Simulation summary

Sm2Fe6Si3 (Amm2, #38) / DFT (PBE) / lattice parameter a: 4.079 Å / cell parameter along the b axis: 12.01 Å / unit cell dimension c: 6.960 Å
Ag4Bi3SbO4S4 (I4mm, #107) / DFT (r2SCAN) / lattice parameter a: 5.541 Å / unit cell dimension c: 18.40 Å / volumetric mass density: 8.067 g/cc / average nearest-neighbor distance: 2.460 Å
BaAl2HfO6 (R-3, #148) / DFT (r2SCAN) / lattice parameter a: 5.118 Å / unit cell dimension c: 18.87 Å / volumetric mass density: 5.418 g/cc / average nearest-neighbor distance: 1.989 Å
Cs2TlScCl6 (P4/mmm, #123) / DFT (r2SCAN) / lattice parameter a: 5.506 Å / unit cell dimension c: 11.10 Å / volumetric mass density: 3.592 g/cc / average nearest-neighbor distance: 2.827 Å
Ni2Cu7Sn3 (P3m1), at 5 GPa / DFT (r2SCAN) / lattice parameter a: 4.206 Å / unit cell dimension c: 10.37 Å / volumetric mass density: 9.600 g/cc / average nearest-neighbor distance: 2.552 Å / shortest center-to-vertex distance in the Sn coordination polyhedron: 2.533 Å / maximum distance from Sn to its first-shell neighbors: 3.055 Å
TiPt7 (I4/mmm, #139) / DFT (r2SCAN) / lattice parameter a: 3.933 Å / unit cell dimension c: 15.75 Å / volumetric mass density: 19.27 g/cc / average nearest-neighbor distance: 2.743 Å
C12H4P2Se2 (P-1), at 6 GPa / HSE06+D3 / lattice parameter a: 3.566 Å / cell parameter along the b axis: 7.854 Å / unit cell dimension c: 16.52 Å / volumetric mass density: 2.702 g/cc / average nearest-neighbor distance: 1.321 Å / shortest center-to-vertex distance in the C coordination polyhedron: 1.074 Å
CaAu2Sn7 (I4/mmm, #139), under uniaxial strain of +2.25% in the [001] direction / DFT (r2SCAN) / lattice parameter a: 4.665 Å / unit cell dimension c: 24.28 Å / volumetric mass density: 7.953 g/cc / average nearest-neighbor distance: 2.999 Å / shortest center-to-vertex distance in the Sn coordination polyhedron: 2.902 Å / maximum distance from Sn to its first-shell neighbors: 3.451 Å
La3In4Ge2 (C2/m, #12), ε_biax = -1.5% in the (001) plane / DFT (r2SCAN) / lattice parameter a: 12.07 Å / cell parameter along the b axis: 4.471 Å / unit cell dimension c: 9.189 Å / volumetric mass density: 6.938 g/cc / average nearest-neighbor distance: 2.851 Å / shortest center-to-vertex distance in the In coordination polyhedron: 2.692 Å
TiZrTaSe6 (P3m1), +1.5% biaxial strain in the (0001) plane / r2SCAN+rVV10 / lattice parameter a: 3.663 Å / unit cell dimension c: 18.35 Å / volumetric mass density: 6.183 g/cc / average nearest-neighbor distance: 2.623 Å / shortest center-to-vertex distance in the Ta coordination polyhedron: 2.627 Å / maximum distance from Ta to its first-shell neighbors: 2.628 Å
C5H5NTe3 (P-1, #2) / r2SCAN+D3(BJ) / lattice parameter a: 4.461 Å / cell parameter along the b axis: 7.213 Å / unit cell dimension c: 13.60 Å / volumetric mass density: 3.679 g/cc / average nearest-neighbor distance: 1.398 Å / shortest center-to-vertex distance in the C coordination polyhedron: 1.086 Å
InAl3BAs5 (R3m, #160) / DFT (r2SCAN) / lattice parameter a: 3.961 Å / unit cell dimension c: 48.99 Å / volumetric mass density: 4.350 g/cc / average nearest-neighbor distance: 2.368 Å / shortest center-to-vertex distance in the As coordination polyhedron: 2.078 Å / maximum distance from As to its first-shell neighbors: 2.618 Å